## first transition state in the aqueous oxidation of the Si-Si bond of SiH(SiH3)F-SiH3 (a cluster model of silicon) by peracetic acid with HF, 3 further explicit waters, etchant at 1 mol/L, its parts already together, multistep oxidation; at this point: Si-O forms and H transfer
ωB97M-V/SMD//B3LYP-D4 results
Si-Si Wiberg bond order (bond to the leaving group): 0.97
intrinsic atomic orbital charge on the central Si: 0.72 e
intrinsic atomic orbital charge on the leaving Si: 0.36 e
Si-O Wiberg bond order (forming bond): 0.24

## second transition state in the aqueous oxidation of the Si-Si bond of SiH(OH)-Si on an edge of a ten-atom cage cut from silicon and capped with H, as on a (100) face (a cluster model of silicon) by H2SO5, 3 further explicit waters, etchant at 1 mol/L, its parts already together, multistep oxidation; at this point: Si-O forms, Si-Si breaks, O-O breaks and H transfer
ωB97M-V/SMD//B3LYP-D4 results
Si-Si Wiberg bond order (bond to the leaving group): 0.80
intrinsic atomic orbital charge on the central Si: 0.92 e
intrinsic atomic orbital charge on the leaving Si: -0.01 e

## first intermediate in the aqueous cleavage of the Si-Si bond of SiF2-Si on an edge of a ten-atom cage cut from silicon and capped with H, as on a (100) face (a cluster model of silicon) by F⁻ with NH4⁺, 3 further explicit waters, etchant at 1 mol/L, its parts already together, associative path; at this point: adduct
ωB97M-V/SMD//B3LYP-D4 results
Si-Si Wiberg bond order (bond to the leaving group): 0.90
intrinsic atomic orbital charge on the central Si: 1.24 e
intrinsic atomic orbital charge on the leaving Si: -0.04 e

## the first intermediate in the aqueous cleavage of the Si-Si bond of SiH-Si at a corner of a ten-atom cage cut from silicon and capped with H, as on a (111) face (a cluster model of silicon) by OH⁻ with N(CH3)4⁺, 3 further explicit waters, etchant at 1 mol/L, its parts already together, associative path; at this point: adduct
ωB97M-V/SMD//B3LYP-D4 results
Si-Si Wiberg bond order (bond to the leaving group): 0.97
intrinsic atomic orbital charge on the central Si: 0.52 e
intrinsic atomic orbital charge on the leaving Si: 0.20 e
Si-O Wiberg bond order (new bond): 0.49

## first transition state in the aqueous cleavage of the Si-Si bond of SiH2(SiH3)-SiH3 (a cluster model of silicon) by HF2⁻, 1 further explicit water, etchant at 1 mol/L, associative path; at this point: Si-F forms
ωB97M-V/SMD//B3LYP-D4 results
Si-Si Wiberg bond order (bond to the leaving group): 1
intrinsic atomic orbital charge on the central Si: 0.32 e
intrinsic atomic orbital charge on the leaving Si: 0.39 e
Si-F Wiberg bond order (forming bond): 0.15

## second intermediate of Si–Si bond scission in SiH2(SiH3)–SiH3 (Si cluster model) by aqueous HF2⁻, 2 further explicit waters, etchant at 1 mol/L, associative path; at this point: with the bond broken and a new group on the center
ωB97M-V/SMD//B3LYP-D4 results
Si-Si Wiberg bond order (bond to the leaving group): 0.31
intrinsic atomic orbital charge on the central Si: 0.76 e
intrinsic atomic orbital charge on the leaving Si: -0.07 e
Si-F Wiberg bond order (new bond): 0.48

## second transition state in the aqueous cleavage of the Si-Si bond of Si(OH)3-SiH2CH3 (a cluster model of carbon-doped silicon) by HF2⁻, 3 further explicit waters, etchant at 1 mol/L, associative path; at this point: Si-Si breaks and H transfer
ωB97M-V/SMD//B3LYP-D4 results
Si-Si Wiberg bond order (bond to the leaving group): 0.15
intrinsic atomic orbital charge on the central Si: 1.95 e
intrinsic atomic orbital charge on the leaving Si: -0.04 e

## first intermediate in the aqueous cleavage of the Si-Si bond of SiH(OH)-SiH2 in the ring SiH(OH)(SiH2)5 (a cluster model of amorphous silicon) by OH⁻, 3 further explicit waters, etchant at 1 mol/L, associative path; at this point: adduct
ωB97M-V/SMD//B3LYP-D4 results
Si-Si Wiberg bond order (bond to the leaving group): 0.90
intrinsic atomic orbital charge on the central Si: 0.95 e
intrinsic atomic orbital charge on the leaving Si: 0.11 e

## first transition state in the aqueous oxidation of the Si-Si bond of SiH2-Si on an edge of a ten-atom cage cut from silicon and capped with H, as on a (100) face (a cluster model of silicon) by ClO⁻, 3 further explicit waters, etchant at 1 mol/L, multistep oxidation; at this point: Si-O forms
ωB97M-V/SMD//B3LYP-D4 results
Si-Si Wiberg bond order (bond to the leaving group): 0.86
intrinsic atomic orbital charge on the central Si: 0.39 e
intrinsic atomic orbital charge on the leaving Si: -0.04 e
Si-O Wiberg bond order (forming bond): 0.18

## intermediate in the aqueous oxidation of the Si-Si bond of Si(OH)3-Si(GeH3)3 (a cluster model of SiGe) by H2O2, 3 further explicit waters, etchant at 1 mol/L, multistep oxidation; at this point: adduct
ωB97M-V/SMD//B3LYP-D4 results
Si-Si Wiberg bond order (bond to the leaving group): 0.80
intrinsic atomic orbital charge on the central Si: 1.55 e
intrinsic atomic orbital charge on the leaving Si: -0.12 e

## second transition state in the aqueous oxidation of the Si-Si bond of SiH3-SiH3 (a cluster model of silicon) by H2O2, 6 further explicit waters, etchant at 1 mol/L, multistep oxidation; at this point: Si-O forms, Si-Si breaks, O-O breaks and 2 H transfers
ωB97M-V/SMD//B3LYP-D4 results
Si-Si Wiberg bond order (bond to the leaving group): 0.69
intrinsic atomic orbital charge on the central Si: 0.67 e
intrinsic atomic orbital charge on the leaving Si: 0.32 e

## second transition state in the aqueous cleavage of the Si-Si bond of Si(SiH3)F2-SiH3 (a cluster model of silicon) by HF2⁻, 1 further explicit water, etchant at 1 mol/L, associative path; at this point: Si-Si breaks
ωB97M-V/SMD//B3LYP-D4 results
Si-Si Wiberg bond order (bond to the leaving group): 0.04
intrinsic atomic orbital charge on the central Si: 1.65 e
intrinsic atomic orbital charge on the leaving Si: -0.28 e

## the first transition state in the aqueous oxidation of the Si-Si bond of SiHF2-SiH3 (a cluster model of silicon) by peracetic acid with HF, 3 further explicit waters, etchant at 1 mol/L, its parts already together, multistep oxidation; at this point: Si-O forms and 3 H transfers
ωB97M-V/SMD//B3LYP-D4 results
Si-Si Wiberg bond order (bond to the leaving group): 0.94
intrinsic atomic orbital charge on the central Si: 1.29 e
intrinsic atomic orbital charge on the leaving Si: 0.33 e
Si-O Wiberg bond order (forming bond): 0.27

## first transition state in the aqueous cleavage of the Si-Si bond of SiF3-SiH(SiH3)2 (a cluster model of silicon) by HF2⁻, 3 further explicit waters, etchant at 1 mol/L, associative path; at this point: Si-F forms and H transfer
ωB97M-V/SMD//B3LYP-D4 results
Si-Si Wiberg bond order (bond to the leaving group): 0.92
intrinsic atomic orbital charge on the central Si: 1.68 e
intrinsic atomic orbital charge on the leaving Si: -0.05 e
Si-F Wiberg bond order (forming bond): 0.16

## transition state 2 in the aqueous-phase scission of the Si-Si bond of Si(SiH3)(OH)2-SiH3, a cluster model of Si, by HF, 4 further explicit waters, etchant at 1 mol/L, associative path; at this point: Si-Si breaks and 2 H transfers
ωB97M-V/SMD//B3LYP-D4 results
Si-Si Wiberg bond order (bond to the leaving group): 0.18
intrinsic atomic orbital charge on the central Si: 1.50 e
intrinsic atomic orbital charge on the leaving Si: -0.25 e

## transition state 2 in the aqueous-phase scission of the Si-Si bond of Si(OH)3-SiH(SiH3)2, a cluster model of Si, by the F⁻ anion, 3 further explicit waters, etchant at 1 mol/L, associative path; at this point: Si-Si breaks
ωB97M-V/SMD//B3LYP-D4 results
Si-Si Wiberg bond order (bond to the leaving group): 0.48
intrinsic atomic orbital charge on the central Si: 1.78 e
intrinsic atomic orbital charge on the leaving Si: -0.35 e

## second intermediate of Si–Si bond scission in SiH(SiH3)2–SiH3 (Si cluster model) by aqueous HF2⁻, 6 further explicit waters, etchant at 1 mol/L, associative path; at this point: with the bond broken and a new group on the center
ωB97M-V/SMD//B3LYP-D4 results
Si-Si Wiberg bond order (bond to the leaving group): 0.06
intrinsic atomic orbital charge on the central Si: 0.66 e
intrinsic atomic orbital charge on the leaving Si: -0.20 e
Si-F Wiberg bond order (new bond): 0.53

## first intermediate in the aqueous cleavage of the Si-Si bond of SiF3-SiH3 (a cluster model of silicon) by HF2⁻ with NH4⁺, 3 further explicit waters, etchant at 1 mol/L, its parts already together, associative path; at this point: adduct
ωB97M-V/SMD//B3LYP-D4 results
Si-Si Wiberg bond order (bond to the leaving group): 0.90
intrinsic atomic orbital charge on the central Si: 1.67 e
intrinsic atomic orbital charge on the leaving Si: 0.30 e

## first TS of aqueous HO2⁻-mediated Si-Si bond oxidation in the silicon model cluster Si(OH)3-SiH2F, 3 further explicit waters, etchant at 1 mol/L, multistep oxidation; at this point: Si-O forms and H transfer
ωB97M-V/SMD//B3LYP-D4 results
Si-Si Wiberg bond order (bond to the leaving group): 0.85
intrinsic atomic orbital charge on the central Si: 1.51 e
intrinsic atomic orbital charge on the leaving Si: 0.75 e

## first intermediate in the aqueous cleavage of the Si-Si bond of SiF3-Si(SiH3)2GeH3 (a cluster model of SiGe) by F⁻, 3 further explicit waters, etchant at 1 mol/L, associative path; at this point: adduct
ωB97M-V/SMD//B3LYP-D4 results
Si-Si Wiberg bond order (bond to the leaving group): 0.86
intrinsic atomic orbital charge on the central Si: 1.73 e
intrinsic atomic orbital charge on the leaving Si: -0.24 e

## third intermediate in the aqueous oxidation of the Si-Si bond of SiF3-SiF3 (a cluster model of silicon) by peracetic acid, 3 further explicit waters, etchant at 1 mol/L, multistep oxidation; at this point: with the bond whole
ωB97M-V/SMD//B3LYP-D4 results
Si-Si Wiberg bond order (bond to the leaving group): 0.77
intrinsic atomic orbital charge on the central Si: 1.52 e
intrinsic atomic orbital charge on the leaving Si: 1.59 e

## first intermediate in the aqueous cleavage of the Si-Si bond of SiH2(NH2)-SiH3 (a cluster model of silicon-rich nitride) by F⁻, 3 further explicit waters, etchant at 1 mol/L, associative path; at this point: adduct
ωB97M-V/SMD//B3LYP-D4 results
Si-Si Wiberg bond order (bond to the leaving group): 0.95
intrinsic atomic orbital charge on the central Si: 0.86 e
intrinsic atomic orbital charge on the leaving Si: 0.30 e
Si-F Wiberg bond order (new bond): 0.26

## the first intermediate in the aqueous cleavage of the Si-Si bond of Si(SiH3)(OH)2-SiH3 (a cluster model of silicon) by OH⁻, no further explicit waters, etchant at 1 mol/L, associative path; at this point: adduct
ωB97M-V/SMD//B3LYP-D4 results
Si-Si Wiberg bond order (bond to the leaving group): 0.84
intrinsic atomic orbital charge on the central Si: 1.27 e
intrinsic atomic orbital charge on the leaving Si: 0.23 e

## first transition state in the aqueous cleavage of the Si-Si bond of SiHF2-SiH3 (a cluster model of silicon) by water (helped by NH3), 3 further explicit waters, etchant at 1 mol/L, associative path; at this point: Si-O forms and 2 H transfers
ωB97M-V/SMD//B3LYP-D4 results
Si-Si Wiberg bond order (bond to the leaving group): 0.93
intrinsic atomic orbital charge on the central Si: 1.31 e
intrinsic atomic orbital charge on the leaving Si: 0.31 e
Si-O Wiberg bond order (forming bond): 0.40